DFT results

Formula; Space group; Theory; Result
HfTiNb2Se8; C2/m; r2SCAN+D3(BJ); "mean distance from Hf to its 6 nearest neighbours 2.636 Å; mean distance from Ti to its 6 nearest neighbours 2.571 Å"
HfZr2Ti3N6; C2/m; r2SCAN; "mean distance from Hf to its 6 nearest neighbours 2.226 Å; mean distance from Zr to its 6 nearest neighbours 2.256 Å"